Simulation summary

Task: estimate the r2SCAN meta-GGA result for Ti₆CN₅ (#164).
Answer: phonon-limited resistivity at 300 K 20.4 μΩ cm

Q: What does DFT (PBEsol) give for NaIF₂ (#194) (remark: doubtful: the cell is unstable against strain in DFT)?
A: The elastic constant C11 is 36.26 GPa, the elastic constant C12 is 13.26 GPa, the elastic constant C13 is 15.53 GPa, the elastic constant C33 is 51.92 GPa and the elastic constant C44 is -26.77 GPa.

Task: estimate the HSE06 hybrid DFT result for Ca₆Se₃O₂ (#12).
Answer: density 3.370 g/cm³, mean distance to the nearest neighbour 2.590 Å, lattice constant a 6.601 Å, lattice constant b 11.87 Å, lattice constant c 6.689 Å and β of the conventional cell 106.7 °

Q: What does r2SCAN meta-GGA give for Rb₂HgGeSe₄ (#121) ((100)-plane biaxial strain: -0.5%) (remark: without LO-TO splitting)?
A: The highest zone-center phonon frequency is 269 cm-1.

Q: What does DFT (PBEsol) give for intermetallic Mg₆Ir₂Cu (#164)?
A: The volume is 16.4 Å³/atom.

Q: What does r2SCAN+SOC give for the magnesium cadmium tin phosphide MgCdSn₂P₄ (#82)?
A: The formation energy is -0.30 eV/atom.

Q: What does HSE06 hybrid DFT give for the beryllium fluoride BeF₂ (#122)?
A: The calculated band gap is 10.44 eV.

Q: What does optB88-vdW give for intermetallic NbIrCuAl (#216)?
A: The volume is 15.0 Å³/atom.

Q: What does G0W0+BSE give for the yttrium aluminum oxide YAlO₃ (#26)?
A: The binding energy of the lowest direct exciton is 0.646 eV and the refractive index at 589 nm with excitons is 1.968.
In the lab, YAlO3 (orthorhombic, Pnma) shows a refractive index of 1.938 (single crystal, at 589 nm, birefringent).

Task: estimate the r2SCAN meta-GGA result for intermetallic LiNbPtCd (#216).
Answer: formation energy -0.39 eV/atom

Task: estimate the TASK result for Sb3InSe2S2Te2 (Cm).
Answer: mean electron effective mass 0.25 m_e

Task: estimate the SOGGA result for Sr₂Ca₂Mg₂AsP₃ (#8).
Answer: volume 24.4 Å³/atom